Computed values

According to LDA, a freestanding sheet of Ni3Te8V (biaxial strain ε∥ = +2.25%) has a density of electronic states g(E) within roughly 0.2 eV on either side of the Fermi level of 0.704 states/eV per atom, a spin polarization near the Fermi level of 13.13 % and a maximum site-projected spin moment of 0.942 Bohr magnetons. At the GLLB-SC level, LiO4PZn (I-4) shows an average electron effective mass of 0.59 m_0.